- Mg₁₅NiO₁₆ [P4₂/mmc, No. 131]: r²SCAN0 density ρ 3.82 g/cm^3
- Li₃La₄ZnSbO₄Te₃ [Cm, No. 8]: DFT-r2SCAN density ρ 5.80 g/cm^3, decomposition energy ΔE_d (compound minus competing phases) 36 meV per atom, E_coh per atom 5.00 eV atom⁻¹
- CsNi3Ge3 [P-3m1]: r²SCAN+rVV10 density ρ 5.19 g/cm^3, decomposition energy ΔE_d (compound minus competing phases) 105 meV per atom, E_coh per atom 4.15 eV atom⁻¹, electronic density of states at the Fermi level N(E_F) 0.46 per eV per atom
- Ba24ThZr2RuO32 [P4/mmm]: r²SCANh density ρ 5.68 g/cm^3, decomposition energy ΔE_d (compound minus competing phases) 69 meV per atom